DFT results

| formula | theory | remark | result |
|---|---|---|---|
| a-Al0.5Y0.5O1.29N0.14 on 4H-SiC | r2SCAN with hybrid band edges | a learned potential made the glass; this method failed a lab check: barrier for electrons | conduction-edge offset (barrier for electrons) 0.550 eV |
| R-3m PtCoO2(0001) on P63/mmc K3As(0001) | r2SCAN+rVV10 with HSE06 band edges | this method failed a lab check: a barrier's change between two metals on one substrate | n-SBH 0.382 eV; p-SBH 0.346 eV |